Simulation summary

At the r2SCAN+rVV10 level, the Cd(Ag) defect in chalcopyrite AgAlTe2 (sublattice concentration 1/8) (remark: doubtful: it includes the strain energy of another functional's geometry) shows an energy of substitution of 0.97 eV.
At the HISS level, Hf5CdSi4 (space group P1) (close pair) shows a mean density of states in a window of roughly ±0.4 eV centred on E_F of 0.345 states/eV per atom.
According to DFT-r2SCAN, the Ru(Co) defect in C15 NbCo2 (space group Fd-3m, no. 227) (sublattice concentration 1/16) has a lattice parameter along the a axis of 6.710 Å, a mean dopant–neighbour distance over the 6 closest atoms of 2.420 Å and a relative change in mean atomic volume of 1.593 %.
According to OFR2, Zr2IrZn (space group P21/m) has a mean density of states in a window of roughly ±0.2 eV centred on E_F of 0.502 states/eV per atom.